| formula | space group | system | theory | lowest zone-center optical phonon frequency (negative if imaginary) [cm⁻¹] |
|---|---|---|---|---|
| In$_6$P$_5$As | Cm | - | PET-OMAD-S (machine-learned potential) | 49.63 |
| ordered Sn$_{0.25}$Ge$_{0.75}$ | P$\bar{3}$m1 | +4.5% biaxial strain parallel to (0001), zero out-of-plane strain | PBE | 37.84 |
| Nb$_2$TaC$_3$ | R32 | - | revPBE | 142.3 |
| MgZn3S4 | P3m1 | -1.5% biaxial strain in the (0001) plane | PET-OMat-S (machine-learned potential) | 52.68 |
| ordered Ba$_{0.5}$Sr$_{0.5}$TiO$_3$ | P4mm | - | r2SCAN+D3(BJ) | -82.55 |
| PbSi$_7$C$_8$ | Pm | - | PBEsol | 89.98 |
| NbO | Pm$\bar{3}$m | -2% isotropic strain within the (001) plane | PBEsol | 145.9 |
| cubic SnBaO$_3$ | Pm$\bar{3}$m | Pm-3m starting model | PBEsol | 126.4 |